Li3BiO4 (space group Pmn2_1) by RPBE -> heat of formation -1.41 eV/atom
CuAsF4 (space group R-3m) by PBE -> heat of formation -1.44 eV/atom